Computed values

CdSe0.125Te0.875/Hg0.125Cd0.875Te on CdTe(001) by HSE06+SOC -> conduction band step from CdSe0.125Te0.875 to Hg0.125Cd0.875Te -0.033 eV, valence band step from Hg0.125Cd0.875Te to CdSe0.125Te0.875 -0.096 eV, calculated energy gap of CdSe0.125Te0.875 1.141 eV, calculated energy gap of Hg0.125Cd0.875Te 1.013 eV
Hg0.125Zn0.6875Cd0.1875S0.3125Se0.6875/Ge on Ge(110) by HSE06+SOC (remark: this method failed a lab check: barrier for electrons) -> conduction band step from Hg0.125Zn0.6875Cd0.1875S0.3125Se0.6875 to Ge 0.359 eV
In0.0625Ga0.9375As/Hg0.4375Zn0.5625S0.875Se0.0625Te0.0625 on Ge(110) by HSE06+SOC (remark: this method failed a lab check: barrier for electrons) -> conduction band step from In0.0625Ga0.9375As to Hg0.4375Zn0.5625S0.875Se0.0625Te0.0625 -0.653 eV
Al0.1875Ga0.8125As/In0.125Al0.75Ga0.125As on Al0.1875Ga0.8125As(001) by HSE06+SOC -> conduction band step from Al0.1875Ga0.8125As to In0.125Al0.75Ga0.125As 0.086 eV, valence band step from In0.125Al0.75Ga0.125As to Al0.1875Ga0.8125As 0.254 eV, calculated energy gap of Al0.1875Ga0.8125As 1.532 eV, calculated energy gap of In0.125Al0.75Ga0.125As 1.872 eV
Si0.8125Ge0.1875/Si0.59375Ge0.40625 on Si(001) by HSE06+SOC -> conduction band step from Si0.8125Ge0.1875 to Si0.59375Ge0.40625 0.082 eV, valence band step from Si0.59375Ge0.40625 to Si0.8125Ge0.1875 -0.232 eV, calculated energy gap of Si0.8125Ge0.1875 0.980 eV, calculated energy gap of Si0.59375Ge0.40625 0.831 eV
BaSn0.25Ti0.75O3/SrZr0.5Sn0.5O3 on BaSn0.25Ti0.75O3(001) by a dielectric-dependent hybrid+SOC (remark: this method failed a lab check: barrier for electrons) -> conduction band step from BaSn0.25Ti0.75O3 to SrZr0.5Sn0.5O3 2.701 eV
MgS0.875Te0.125/Hg0.5625Mg0.4375S on GaAs(001) by HSE06+SOC -> conduction band step from MgS0.875Te0.125 to Hg0.5625Mg0.4375S -1.619 eV, valence band step from Hg0.5625Mg0.4375S to MgS0.875Te0.125 -0.025 eV, calculated energy gap of MgS0.875Te0.125 3.401 eV, calculated energy gap of Hg0.5625Mg0.4375S 1.757 eV
In0.0625Al0.8125Ga0.125As/MgS on Ge(110) by HSE06+SOC (remark: this method failed a lab check: barrier for electrons) -> conduction band step from In0.0625Al0.8125Ga0.125As to MgS 0.218 eV
β-Al0.25Ga1.75O3/β-Al0.75In0.25GaO3 on β-Al0.25Ga1.75O3(010) by a dielectric-dependent hybrid+SOC -> conduction band step from β-Al0.25Ga1.75O3 to β-Al0.75In0.25GaO3 0.250 eV, calculated energy gap of β-Al0.25Ga1.75O3 5.310 eV, calculated energy gap of β-Al0.75In0.25GaO3 5.584 eV
Zn0.375Cd0.3125Mg0.3125S0.875Se0.125/Hg0.25Zn0.75Se on GaAs(001) by HSE06+SOC -> conduction band step from Zn0.375Cd0.3125Mg0.3125S0.875Se0.125 to Hg0.25Zn0.75Se -0.521 eV, valence band step from Hg0.25Zn0.75Se to Zn0.375Cd0.3125Mg0.3125S0.875Se0.125 -0.992 eV, calculated energy gap of Zn0.375Cd0.3125Mg0.3125S0.875Se0.125 2.973 eV, calculated energy gap of Hg0.25Zn0.75Se 1.459 eV
Si0.71875Ge0.28125/Ge on Si0.5Ge0.5(001) by HSE06+SOC -> conduction band step from Si0.71875Ge0.28125 to Ge 0.450 eV, valence band step from Ge to Si0.71875Ge0.28125 -0.652 eV, calculated energy gap of Si0.71875Ge0.28125 0.883 eV, calculated energy gap of Ge 0.681 eV
Hg0.0625Mg0.9375S/Cd0.125Mg0.875S on Zn0.5625Cd0.4375S(001) by HSE06+SOC -> conduction band step from Hg0.0625Mg0.9375S to Cd0.125Mg0.875S 0.194 eV, valence band step from Cd0.125Mg0.875S to Hg0.0625Mg0.9375S 0.073 eV, calculated energy gap of Hg0.0625Mg0.9375S 3.779 eV, calculated energy gap of Cd0.125Mg0.875S 4.046 eV
In0.75Ga0.25As0.75Sb0.25/InAs on Al0.0625Ga0.9375Sb(001) by HSE06+SOC -> conduction band step from In0.75Ga0.25As0.75Sb0.25 to InAs -0.064 eV, valence band step from InAs to In0.75Ga0.25As0.75Sb0.25 0.215 eV, calculated energy gap of In0.75Ga0.25As0.75Sb0.25 0.105 eV, calculated energy gap of InAs 0.256 eV
MgS/ZnS0.6875Se0.0625Te0.25 on MgS(001) by HSE06+SOC -> conduction band step from MgS to ZnS0.6875Se0.0625Te0.25 -0.414 eV, valence band step from ZnS0.6875Se0.0625Te0.25 to MgS -1.877 eV, calculated energy gap of MgS 4.539 eV, calculated energy gap of ZnS0.6875Se0.0625Te0.25 2.248 eV
MgS0.5Se0.5/Hg0.375Zn0.0625Mg0.5625Se on InP(001) by HSE06+SOC -> conduction band step from MgS0.5Se0.5 to Hg0.375Zn0.0625Mg0.5625Se -1.248 eV, valence band step from Hg0.375Zn0.0625Mg0.5625Se to MgS0.5Se0.5 -0.879 eV, calculated energy gap of MgS0.5Se0.5 3.788 eV, calculated energy gap of Hg0.375Zn0.0625Mg0.5625Se 1.662 eV
β-Al1.5In0.5O3/β-Ga2O3 on β-Al0.5In0.25Ga1.25O3(010) by a dielectric-dependent hybrid+SOC -> conduction band step from β-Al1.5In0.5O3 to β-Ga2O3 -0.823 eV, calculated energy gap of β-Al1.5In0.5O3 6.049 eV, calculated energy gap of β-Ga2O3 4.993 eV
β-Al0.75Ga1.25O3/β-Al0.25In0.25Ga1.5O3 on β-Al0.5Ga1.5O3(001) by a dielectric-dependent hybrid+SOC -> conduction band step from β-Al0.75Ga1.25O3 to β-Al0.25In0.25Ga1.5O3 -0.658 eV, calculated energy gap of β-Al0.75Ga1.25O3 5.868 eV, calculated energy gap of β-Al0.25In0.25Ga1.5O3 5.112 eV
In0.875Ga0.125Sb/InAs0.1875Sb0.8125 on In0.875Ga0.125Sb(001) by HSE06+SOC (remark: a layer has next to no gap) -> conduction band step from In0.875Ga0.125Sb to InAs0.1875Sb0.8125 -0.166 eV, valence band step from InAs0.1875Sb0.8125 to In0.875Ga0.125Sb 0.058 eV, calculated energy gap of In0.875Ga0.125Sb 0.051 eV, calculated energy gap of InAs0.1875Sb0.8125 -0.057 eV
ZnS0.375Se0.3125Te0.3125/Hg0.625Zn0.375Se on InP(001) by HSE06+SOC -> conduction band step from ZnS0.375Se0.3125Te0.3125 to Hg0.625Zn0.375Se -1.364 eV, valence band step from Hg0.625Zn0.375Se to ZnS0.375Se0.3125Te0.3125 -0.009 eV, calculated energy gap of ZnS0.375Se0.3125Te0.3125 1.881 eV, calculated energy gap of Hg0.625Zn0.375Se 0.507 eV
ZnSe0.4375Te0.5625/Hg0.4375Zn0.5625Se on InP(001) by HSE06+SOC -> conduction band step from ZnSe0.4375Te0.5625 to Hg0.4375Zn0.5625Se -1.231 eV, valence band step from Hg0.4375Zn0.5625Se to ZnSe0.4375Te0.5625 0.324 eV, calculated energy gap of ZnSe0.4375Te0.5625 1.893 eV, calculated energy gap of Hg0.4375Zn0.5625Se 0.986 eV
In0.3125Al0.6875As/In0.1875Ga0.8125As0.375Sb0.625 on InP(001) by HSE06+SOC -> conduction band step from In0.3125Al0.6875As to In0.1875Ga0.8125As0.375Sb0.625 -0.325 eV, valence band step from In0.1875Ga0.8125As0.375Sb0.625 to In0.3125Al0.6875As -0.913 eV, calculated energy gap of In0.3125Al0.6875As 1.709 eV, calculated energy gap of In0.1875Ga0.8125As0.375Sb0.625 0.471 eV
Mg0.125Zn0.875O/Mg0.375Zn0.625O on ZnO(0001) by HSE06+SOC -> conduction band step from Mg0.125Zn0.875O to Mg0.375Zn0.625O 0.375 eV, calculated energy gap of Mg0.125Zn0.875O 2.743 eV, calculated energy gap of Mg0.375Zn0.625O 3.341 eV
β-Al1.5Ga0.5O3/β-Al0.5In0.25Ga1.25O3 on β-Al0.5Ga1.5O3(010) by a dielectric-dependent hybrid+SOC -> conduction band step from β-Al1.5Ga0.5O3 to β-Al0.5In0.25Ga1.25O3 -1.310 eV, calculated energy gap of β-Al1.5Ga0.5O3 6.785 eV, calculated energy gap of β-Al0.5In0.25Ga1.25O3 5.213 eV
Ge/Cd0.25Mg0.75S on Ge(110) by HSE06+SOC (remark: this method failed a lab check: barrier for electrons) -> conduction band step from Ge to Cd0.25Mg0.75S 0.112 eV